Calculated properties

4H-SiC, fluorine-silicon pair (F_C–Si_C), 4H structure, charge state +3, at the carbon site coordinated by 4 silicon atoms at 1.89 Å by r²SCAN (remark: such values missed their lab check; the frozen core may make Si's shifts 10 to 20% too large) -> Si 2p binding energy shift relative to defect-free bulk in the initial-state approximation (single atom 1.3 Å from the defect centre) 1.63 eV, Si 2p binding energy shift relative to defect-free bulk in the initial-state approximation (single atom 1.6 Å from the defect centre) -1.39 eV, initial-state ΔEB(Si 2p) w.r.t. perfect crystal (avg. of 2 atoms at r = 2.8 Å from defect center, lower-valued of 2 site types at this r) 0.56 eV, Si 2p BE(defective) − BE(pristine), initial state only, single atom, higher-valued of 2 kinds of site at 2.8 Å from the defect centre 2.01 eV, Si 2p binding energy shift relative to defect-free bulk in the initial-state approximation (single atom 2.9 Å from the defect centre) 2.03 eV, Si 2p binding energy shift relative to defect-free bulk in the initial-state approximation (single atom 3.3 Å from the defect centre) 2.06 eV
Si2N2O on Si(001), Si dangling bond (backed by three Si, a centre of the Pb family) near the interface, 0.8 Å into the Si from interface 1, total charge 0, reaction: Si• + HF → Si-F + H by r2SCAN+rVV10 (remark: one path at one site in one model; an end point may not be fully relaxed; not checked against measurements) -> reaction energy ΔEr with non-interacting reactants and non-interacting products 0.39 eV
a single Al adatom at an A step (with a square microfacet), with Ag in every second site of its edge, of Al(111) by r2SCAN+rVV10 (remark: the adatom is metastable, as it's lower once it enters or rearranges the surface; the added element's arrangement is assumed) -> energy change on moving from the terrace to the foot of the step -0.839 eV
(2×2)-O_fcc/Pt(111) at θ_O = 0.25, N atom (in C5H4N; bonded to 2 C, and to Pt of the surface) of reacted pyridine (split into C5H4N (on O and Pt) and H (on Pt)), coverage 0.94 × 10¹⁴ cm⁻² by r2SCAN ΔSCF on r2SCAN+rVV10 geometries (remark: not checked against measurements; other products may be lower) -> core-level N 1s binding-energy shift (relative to N bonded to 2 C in gaseous pyridine, after adding the adsorbate-free surface's work function) -0.02 eV, initial-state part of the N 1s shift (relative to N bonded to 2 C in gaseous pyridine, after adding the adsorbate-free surface's work function) 2.97 eV, final-state (screening) part of the N 1s shift (relative to N bonded to 2 C in gaseous pyridine, after adding the adsorbate-free surface's work function) -2.99 eV
Ir(C2H4)2Cp adsorbed on Ir(111) precovered with 3.7 NH per nm², lateral cell area: 1.61 nm² by rev-vdW-DF2 (remark: this method missed its lab check on clean surfaces; the layer has a lower arrangement that the search missed; the search may have missed a lower arrangement of the layer; it binds differently on the clean surface) -> change in adsorption energy relative to the clean surface (positive = weaker binding) 0.13 eV
dissociation of adsorbed SiBr3N(CH3)2 to adsorbed SiBr2N(CH3)2 and Br on Sc/Si-terminated ScSi(010) (unit cell with c < a < b) by RPBE//rev-vdW-DF2 (remark: it probably has a faster way to split; no saddle, as the path falls straight to the products; a reactant or product has no intact minimum; further bonds break past the saddle) -> peak energy of the proposed reaction pathway with respect to the gaseous reactant -0.13 eV
aqueous-phase scission of the silicon–germanium bond in Si(OH)2F-GeH3 (a molecular model for SiGe) by the F⁻ ion, 3 extra explicit H2O, [etchant] = 1 M, associative pathway by PBE0-D3(BJ)/SMD//B3LYP-D4 (remark: this method missed its lab check) -> relative Gibbs energy of the pre-reactive complex (25 °C, separated reactants as zero) 5.0 kJ/mol, free energy of the Si–F bond-forming transition state TS1 relative to the isolated reactants at 25 °C 28.1 kJ/mol, relative free energy ΔG of the adduct IM1 at 25 °C (separated reactants taken as zero) 8.3 kJ/mol, free energy of the second transition state (Si–Ge bond breaking) relative to the isolated reactants at 25 °C 36.7 kJ/mol, second-intermediate free energy referenced to the free reactants (bond broken, entering group bonded to the centre, 25 °C) 6.3 kJ/mol, ΔG‡ for H transfer via TS3 measured from the separated reactants at 25 °C 7.6 kJ/mol
NbN/Al0.86Sc0.14N/NbN stack in short circuit ((0001)-oriented wurtzite film, N-terminated (111) electrodes), 8 cation planes thick, ordered alloy with zigzag chains of the rarer cation, rock-salt NbN strained to fit the film, single domain, at the interface that the polarization points toward by r2SCAN+rVV10 (remark: not checked against measurements; an electrode reconstructed; an interface reacted) -> interplanar distance from the film's interfacial cation layer to the nearest electrode plane 1.89 angstrom, out-of-plane buckling of the electrode's atomic layer adjacent to the film 0.29 angstrom, total Bader charge in the interface-side half of the electrode slab -5.10 e/nm², average atoms-in-molecules (AIM) charge q(N) of the film's outermost nitrogen -2.29 e, height of the film's outermost N atom relative to its last cation plane -0.45 angstrom
interstitial C near the interface of amorphous HfO2 on amorphous In3GaZn2O8, 0.9 Å into the amorphous In3GaZn2O8 from interface 2, bonded to 3 O at charge +4, bonded to 1 In + 2 O at charge +2 by HSE06 (remark: one site in one model) -> net spin polarization N↑ − N↓ in charge state +3 1 μ_B, minimum bond length at the C atom (C–O bond), charge state +3 1.325 angstrom, IAO charge on the carbon atom (q = +3) 0.41 e, largest Hirshfeld-projected spin on any one atom, an C atom, charge state +3 0.43 μ_B
amorphous Ga-Zn-O with Ga:Zn = 5:1, O atom (neighbours Ga at 1.79 Å (which has 3 O), Ga at 1.82 Å (4 O), Zn at 2.08 Å (5 O); 3.11 Å from the defect) at an O vacancy with one H 2.2 Å away (charge 0; as H on metal; the missing O was bonded to 2 Ga and 1 Zn; the metals nearest to the vacant site are Ga at 1.8 Å, Ga at 2.0 Å, Zn at 2.4 Å, Ga at 3.1 Å and Ga at 3.1 Å) by HSE06 on r2SCAN geometries (remark: a learned potential made the glass; this form is never the stable one in HSE06) -> local s spin magnetization inside the PAW sphere 0.002 electrons, p component of the local spin magnetization in the PAW sphere 0.059 electrons
the reaction SiCl4* → SiCl3* + Cl* on Si-terminated Mo3Si(110) precovered with 4.4 Cl per nm², 1.35 nm² cell by RPBE//rev-vdW-DF2 (remark: not checked against measurements) -> surface reaction energy ΔE, each adsorbate in its own cell -0.82 eV
amorphous InGaZnO4 with 6.9 OH/nm², band of the bend of OH bonded to Ga and W (mixed with the W-F stretch of F bonded to W; the lower in wavenumber of 2 such; one mode per cell) at the reacting site after the step O-H* + WF6 → O-WF5* + HF, A_cell = 1.2 nm² by rev-vdW-DF2 (remark: such values missed their lab check in r2SCAN+rVV10; one small patch, and a learned potential made the glass; the product may have lower forms) -> harmonic frequency ω 662 1/cm
HCOOH* dissociation to CHOH* and O* on the Rh(111) surface at a Cp precoverage of 1.3 nm⁻², lateral cell area: 1.57 nm² by harmonic transition-state theory on r2SCAN+rVV10//rev-vdW-DF2 (remark: the same calculation in rev-vdW-DF2 missed its lab check on clean surfaces' barriers; the slab's lower magnetic state isn't used) -> log₁₀ of the forward rate constant kf (s⁻¹) at 200 °C 2.1, log₁₀ of the forward rate constant kf (s⁻¹) at 300 °C 3.8, log₁₀ of the forward rate constant kf (s⁻¹) at 400 °C 5.0, log10 of the backward rate constant in site⁻¹ s⁻¹ at 300 °C and unit coverages 5.0
interstitial C near SiO2 on the (0001) and (000-1) faces of 4H-SiC, amorphous SiO2 on 4H-SiC(000-1) (C face), interface no. 2, 4.5 Å from the interface into the SiO2, coordinated by 1 O + 1 Si at q = +2 and by 1 O + 2 Si at q = -2 by TASK (remark: one site in one model; includes a wider rearrangement of the stack; not converged with the cell's size; the same calculation in HSE06 missed its lab check) -> effective correlation energy U_eff at charge state +1 0.35 eV
non-crystalline Ta3N5, reaction Ta-N + H2 → Ta-H + H-N of one molecule with one Ta-N bond, for one representative 2.18 Å Ta–N bond, attacked Ta coordinated by 6 N, leaving N by 3 Ta, at 92° and 95° to the breaking bond by r2SCAN on r2SCAN+rVV10 geometries (remark: the same calculation in r2SCAN+rVV10 missed its lab check on reaction energies; a learned potential made the glass; other bonds change too; the search is unsure in glasses with a metal; the attacked bond doesn't fully break) -> reaction energy ΔE referenced to the isolated molecule and the bare glass, negative if favorable 0.70 eV
HfC in Fm-3m, Li migration by the vacancy mechanism, on Hf's site, paired with a vacancy of Hf, rich limits set by the pure elements or spontaneous vacancies, ignoring other compounds by r²SCAN (remark: this method missed its lab check; diffusion in real samples may be far faster) -> activation energy of diffusion with equilibrium vacancies, Hf-rich 10.64 eV, activation energy of diffusion with equilibrium vacancies, C-rich 9.20 eV
amorphous Ga-Zn-O with Ga:Zn = 1:1, Zn atom (bonded to 4 O at 1.92 to 2.07 Å) (the lower in coupling of 2 such), quenched structure 6, no defects by r2SCAN with semicore states (remark: such values missed their lab check; a learned potential made the glass) -> ⁶⁷Zn NMR quadrupolar coupling parameter C_Q -21.8 MHz
cubic In2O3, hafnium-zinc pair (Hf_In–Zn_In), charge 0, on the In site with 6 O at 2.13 to 2.23 Å and the In site with 6 O at 2.18 Å, atom: Hf with 6 O at 2.03 to 2.19 Å, part of the defect by PBEsol ΔSCF on r2SCAN geometries (remark: such values missed their lab check, which had only other elements; the frozen core may make Hf's shifts 10 to 20% too large) -> Hf 4f core-level shift with respect to Hf_In in the +1 charge state -0.46 eV
gas-phase oxidative addition of N2H4 to Pt(CH2CHCH2)2 to form Pt(CH2CHCH2)2(NH2)2 by ωB97M-V//ωB97X-D3(BJ) (remark: this method missed its lab check on activation energies; spin-contaminated) -> 298 K activation enthalpy for the singlet channel measured from the separated-reactant asymptote 223.2 kJ/mol
N dopant at the fcc-Cu Σ7(111) twist GB, 1 solute atom per 1.16 nm² by r²SCAN (remark: only its sign was checked against measurements) -> free-surface minus interface segregation energy per solute atom (Rice-Wang, negative = embrittling), with the most stable site on either fracture surface -0.02 eV, ΔW_sep (solute at its lowest-energy fracture-surface site) 0.00 J/m^2
clean Si(001)-2×1 with +3.0% in-plane biaxial strain, neutral Al atom on Si's site, lateral cell area of 2.51 nm² by r2SCAN+rVV10 (remark: a bare dimer is flat rather than buckled in some state; a structure isn't fully relaxed; includes a rearrangement of the surface; on this stretched face a flat dimer may be lower; the reference has a trapped carrier, so it depends on that one's depth) -> ⟨d(Al–host)⟩, layer 3, under a dimer row 2.62 angstrom
(2×1) Si(100) with one hydrogen atom chemisorbed on each atom of the surface dimers, etch step (*Si)2SiI2 + HI(g) → (*Si)SiI3 + *SiH (HI breaking the Si-Si back bond; once the site has reacted with 1 HI), 1.18 nm² slab model by transition-state theory on r2SCAN+rVV10 (remark: this method missed its lab check on barriers) -> log10 of the reaction rate per free site in s⁻¹ from the gas phase at 1 Torr and 25 °C -15.5, log10 of the reaction rate per free site in s⁻¹ from the gas phase at 1 Torr and 250 °C -7.6, log10 of the reaction rate per free site in s⁻¹ from the gas phase at 1 Torr and 600 °C -3.3, log10 k (k in s⁻¹, reaction from the adsorbed state, 25 °C) -8.7, log10 k (k in s⁻¹, reaction from the adsorbed state, 250 °C) 0.2
first transition state in the aqueous cleavage of the Si-N bond of Si(OSiH3)3-NHSiH3 (a cluster model of silicon oxynitride) by two HF, 3 further explicit waters, etchant at 1 mol/L, its parts already together, associative path; at this point: Si-F forms by B3LYP-D4/C-PCM -> length of the Si–N bond to the leaving group 1.838 angstrom, imaginary frequency magnitude 99 1/cm, interatomic distance r(Si-F) for the developing bond 2.453 angstrom, angle between the forming bond and the leaving-group bond 178 deg
GaN, beryllium-manganese pair (Be_Ga–Mn_Ga), charge +1, spin 1, about Cs symmetry, nucleus: Mn with 4 N at 1.72 to 1.84 Å, part of the defect and with the most spin by r2SCAN on HSE06 geometries (remark: not checked against measurements) -> nuclear quadrupole coupling constant of ⁵⁵Mn -13.9 MHz
InP in F-43m, Mg on In's site at the In core of the 90° Shockley partial, Burgers vector 1/6⟨112⟩, line along ⟨110⟩, glide plane (111), core structure: glide set, with the double-period reconstruction, one defect per 16.7 Å of line by r²SCAN (remark: this method missed its lab check in Si; includes the potential of a charged line, which depends on the cell) -> defect–dislocation binding energy (>0 attractive), Fermi level 64% up the band gap, core charge +1, bulk charge -1 0.33 eV, segregation energy to the dislocation for charge state -1, sign chosen so that positive means attraction 0.00 eV
amorphous In-Zn-O with In:Zn = 1:2, Zn atom (bonded to 4 O at 1.95 to 2.01 Å), quenched structure 6, no defects by r2SCAN with semicore states (remark: such values missed their lab check; a learned potential made the glass; the sign means little, as η is near 1) -> ⁶⁷Zn NMR quadrupolar coupling parameter C_Q -6.9 MHz
amorphous In-Ga-Zn oxide (In:Ga:Zn = 1:4:1), O atom (bonded to 1 In, 1 Ga and 1 Zn; 3.61 Å from the defect) at interstitial H (charge +1; as a hydroxyl; nearest metals Ga at 2.2 Å, Zn at 2.4 Å, Ga at 2.7 Å, In at 2.8 Å and In at 2.9 Å) by r²SCAN (remark: such values missed their lab check; a learned potential made the glass) -> ¹⁷O C_Q 5.01 MHz, quadrupolar asymmetry parameter ηQ 0.36
amorphous In-Zn-O with In:Zn = 1:3, O atom (bonded to 4 Zn; 3.81 Å from the defect) at an O vacancy (charge 0; the missing O was bonded to 2 In and 2 Zn; nearest metals Zn at 1.8 Å, In at 2.2 Å, In at 2.2 Å, Zn at 2.4 Å and Zn at 3.1 Å) by r²SCAN (remark: not checked against measurements; a learned potential made the glass; it may ionize in a larger cell; with the core hole its sign may differ) -> initial-state O 1s core-level binding energy shift relative to the O average in the defect-free film 0.18 eV, initial-state ΔBE(O 1s) vs. the same atom without the defect 0.07 eV
initially clean TiO2-terminated tetragonal SrTiO3(001) slab with 7.4 HF per square nanometre adsorbed, reaction HF(g) → HF(surface, split or whole), A = 1.21 nm² per surface cell by r2SCAN+rVV10 (remark: not checked against measurements; a rebuilt layer, which a real surface needn't reach) -> average reaction energy from zero to this coverage -1.86 eV, mean energy of reaction for raising the coverage from 5.0 per nm² to this value -1.55 eV
amorphous In-Ga-O with In:Ga = 3:1, O atom (bonded to 2 In and 1 Ga; 3.65 Å from the defect) at an O vacancy (charge 0; the missing O was bonded to 4 In; nearest metals In at 1.7 Å, In at 2.2 Å, In at 2.4 Å, In at 2.8 Å and In at 3.3 Å) by HSE06 on r2SCAN geometries (remark: such values missed their lab check; a learned potential made the glass; it may ionize in a larger cell) -> ¹⁷O C_Q 5.64 MHz
In-Ga-Zn oxide (amorphous, 2:3:1 metal atomic ratio), In atom (neighbours O at 2.07, 2.08, 2.23, 2.23, 2.29 and 2.32 Å; nearest metal Ga at 3.00 Å; 2.61 Å from the defect) at interstitial H (charge +1; as a hydroxyl; nearest metals Ga at 2.5 Å, In at 2.6 Å, In at 2.6 Å, In at 2.8 Å and Zn at 3.2 Å) by r²SCAN (remark: not checked against measurements; a learned potential made the glass; includes a lasting rearrangement of the glass; without the cell's charged background, about 0.2 eV higher per unit of positive charge; with the core hole its sign may differ) -> initial-state In 1s core-level binding energy shift relative to the In average in the defect-free film 0.07 eV, initial-state ΔBE(In 1s) vs. the same atom without the defect 0.29 eV
α-cristobalite SiO2(101) with 4.9 Q3 silanols (single Si-OH) per nm², reaction O-Ni(iPr-amd)* + H2S → O-Ni(SH)* + HiPr-amd (co-reactant's ligand exchange; following O-H* + Ni(iPr-amd)2 → O-Ni(iPr-amd)* + HiPr-amd; the grafted Ni is bonded to one O and one OH of the surface; iPr-amd = N,N'-diisopropylacetamidinato), lateral cell area of 1.63 nm² by transition-state theory on HSE06-D3(BJ)//r2SCAN+rVV10 (remark: r2SCAN+rVV10 missed its lab check on barriers; a lower path may exist; a spin crossing wasn't calculated; the reference surface isn't in its lowest form; the reference surface relaxed to a lower form) -> log10 of the surface reaction rate constant in s⁻¹, starting from the adsorbed state, at 300 °C 6.3, log10 of the surface reaction rate constant in s⁻¹, starting from the adsorbed state, at 400 °C 7.2